Relaxed structures from a DFT study of a recoiling W atom in WSe2; 2H polytype, bonded to 6 Se, 150-atom cell at 0 K, at r2SCAN+rVV10's lattice, away from that neighbour, 42° from pointing at a bonded neighbour, 47° from the c axis, on a line that passes 1.4 Å from the Se atom 3.9 Å ahead

They can include metastable forms, forms that only their symmetry keeps from distorting, and reference structures, such as a clean host or a free molecule. Many lattices were held, and may come from another functional. Learned potentials proposed many of the starting structures, and made any amorphous part.

A supercell after a recoil (100 Se and 50 W atoms), relaxed in r2SCAN:
150
Lattice="6.6108 5.7251 -13.1797 1.6527 8.5876 13.1797 16.5269 0 0" pbc="T T T"
Se 11.718 6.724 -11.478
Se 14.998 6.738 -11.473
Se 18.279 6.739 -11.463
Se 21.568 6.768 -11.429
Se 8.368 6.743 -11.277
W 8.448 4.8 -9.793
W 11.716 4.832 -9.789
W 14.991 4.83 -9.803
W 18.271 4.822 -9.802
W 21.498 4.883 -9.795
W 10.152 7.65 -9.777
W 13.351 7.691 -9.809
W 16.632 7.696 -9.803
W 19.902 7.719 -9.794
Se 6.702 3.935 -8.162
Se 21.569 6.73 -8.167
Se 10.083 3.817 -8.128
Se 13.356 3.864 -8.131
Se 16.63 3.872 -8.134
Se 19.905 3.86 -8.129
Se 11.781 6.722 -8.099
Se 14.998 6.744 -8.139
Se 18.268 6.735 -8.132
Se 8.682 6.563 -7.957
W 8.037 8.519 -6.817
Se 5.062 4.806 -4.873
Se 8.374 4.811 -4.85
Se 11.679 4.814 -4.862
Se 14.984 4.818 -4.869
Se 18.287 4.817 -4.869
Se 10.001 7.704 -4.855
Se 13.336 7.683 -4.866
Se 16.634 7.684 -4.87
Se 19.929 7.686 -4.879
Se 8.37 10.506 -4.872
Se 11.682 10.549 -4.86
Se 14.982 10.546 -4.865
Se 18.289 10.547 -4.862
Se 21.593 10.546 -4.86
Se 6.753 7.688 -4.848
W 3.412 3.861 -3.203
W 6.717 3.871 -3.193
W 10.026 3.866 -3.19
W 13.335 3.864 -3.201
W 16.636 3.864 -3.203
W 5.043 6.718 -3.219
W 8.386 6.705 -3.166
W 11.683 6.724 -3.203
W 14.986 6.725 -3.204
W 18.286 6.729 -3.207
W 6.701 9.607 -3.173
W 10.034 9.598 -3.182
W 13.33 9.589 -3.199
W 16.634 9.589 -3.202
W 19.945 9.587 -3.2
Se 3.407 1.956 -1.531
Se 6.716 1.958 -1.533
Se 10.03 1.954 -1.53
Se 13.336 1.958 -1.53
Se 16.637 1.958 -1.532
Se 5.054 4.825 -1.537
Se 8.373 4.804 -1.513
Se 11.686 4.823 -1.533
Se 14.988 4.818 -1.535
Se 18.284 4.819 -1.536
Se 6.703 7.672 -1.541
Se 10.038 7.684 -1.525
Se 13.332 7.676 -1.538
Se 16.635 7.68 -1.539
Se 19.938 7.674 -1.54
Se 14.984 10.544 -1.537
Se 18.287 10.543 -1.538
Se 8.372 10.56 -1.532
Se 11.686 10.552 -1.527
Se 21.582 10.551 -1.518
Se 3.401 3.846 1.737
Se 6.718 3.891 1.704
Se 10.025 3.883 1.707
Se 13.311 3.874 1.71
Se 14.985 6.736 1.697
Se 5.073 6.751 1.702
Se 8.375 6.756 1.701
Se 11.675 6.752 1.71
Se 18.298 6.779 1.685
Se 6.726 9.629 1.705
Se 10.017 9.626 1.709
Se 13.342 9.597 1.703
Se 16.637 9.6 1.713
Se 19.94 9.609 1.707
Se 11.715 12.445 1.721
Se 8.367 12.542 1.749
Se 14.999 12.459 1.714
Se 18.283 12.462 1.707
Se 21.565 12.462 1.704
Se 16.648 3.845 1.815
W 18.293 4.916 3.33
W 8.374 4.845 3.364
W 11.668 4.841 3.377
W 5.072 4.854 3.359
W 14.888 4.867 3.391
W 6.727 7.715 3.367
W 10.02 7.713 3.37
W 13.338 7.703 3.371
W 16.645 7.692 3.376
W 19.944 7.705 3.371
W 11.695 10.533 3.375
W 8.367 10.586 3.377
W 14.987 10.552 3.376
W 18.288 10.558 3.375
W 21.586 10.554 3.374
Se 16.57 3.912 4.917
Se 6.729 3.894 5.023
Se 10.012 3.888 5.036
Se 5.082 6.76 5.03
Se 8.373 6.751 5.031
Se 11.67 6.759 5.032
Se 6.723 9.62 5.037
Se 10.017 9.617 5.038
Se 13.343 9.592 5.043
Se 16.64 9.599 5.038
Se 19.94 9.604 5.04
Se 3.461 3.875 5.091
Se 13.277 3.882 5.066
Se 14.969 6.768 5.052
Se 18.299 6.758 5.053
Se 3.415 7.687 8.313
Se 6.719 7.685 8.316
Se 10.026 7.685 8.318
Se 13.334 7.683 8.32
Se 16.63 7.688 8.311
Se 5.067 10.542 8.313
Se 8.372 10.549 8.322
Se 11.68 10.546 8.322
Se 14.984 10.545 8.314
Se 18.288 10.545 8.311
W 1.756 6.738 9.972
W 5.062 6.73 9.981
W 8.372 6.729 9.98
W 11.679 6.73 9.982
W 14.989 6.727 9.984
W 3.413 9.593 9.977
W 6.715 9.592 9.982
W 10.026 9.592 9.984
W 13.336 9.593 9.983
W 16.637 9.593 9.979
Se 3.405 7.689 11.645
Se 6.717 7.684 11.644
Se 10.024 7.682 11.646
Se 13.333 7.685 11.646
Se 16.641 7.689 11.648
